HSE12 gives Co3Ag2PdSb6 in R-3, No. 148 an atomic volume of 19.3 Å³/atom.

DFT-PBEsol gives neutral antisite Cu on the Ni sublattice (site 3 of 3) in Y2Ni4CuP3 in P-4m2, No. 115 (relative to the pure elements, supercell of 40 atoms) an E_f of 0.76 eV.

PET-MAD-S 1.6 (machine-learned potential) predicts that FrLiPo in P4/nmm, No. 129 (remark: without LO-TO splitting) has a top zone-centre optical mode of 292 cm⁻¹.

DFT-PBEsol gives the (110) surface of Ta5Pd in P4/mmm (7.0 Å film) a surface formation energy of 2.62 J/m2.